DFT results

Mo3Al2Ge4 [C2] / r2SCAN meta-GGA / unscreened intraband plasma energy: 2.43 eV / lowest bare plasma energy over all polarisations: 2.07 eV / lowest plasmon energy: 20.12 eV / solar absorptance of an opaque sample: 52 % / daylight transmittance of a 10 nm film: 20 % / hyperbolic spectral bandwidth Δ(ħω): 0.00 eV
monoclinic TiPd3Zn [C2/c] / r2SCAN meta-GGA / unscreened intraband plasma energy: 3.26 eV / lowest bare plasma energy over all polarisations: 2.51 eV / lowest plasmon energy: 10.39 eV / plasmonic figure of merit −ε′/ε″ at 633 nm: 0.04 / solar absorptance of an opaque sample: 41 % / daylight transmittance of a 10 nm film: 22 %
tetragonal Cu2FeO4 [I41/amd] / r2SCAN+U / unscreened intraband plasma energy: 1.98 eV / lowest bare plasma energy over all polarisations: 0.39 eV / lowest plasmon energy: 6.91 eV / solar absorptance of an opaque sample: 77 % / daylight transmittance of a 10 nm film: 66 % / hyperbolic spectral bandwidth Δ(ħω): 0.46 eV
tetragonal Sr2RhPd3Sb4 [P-4m2] / r2SCAN meta-GGA / unscreened intraband plasma energy: 4.05 eV / lowest bare plasma energy over all polarisations: 1.57 eV / lowest plasmon energy: 13.47 eV / plasmonic figure of merit −ε′/ε″ at 633 nm: 0.57 / solar absorptance of an opaque sample: 41 % / daylight transmittance of a 10 nm film: 51 %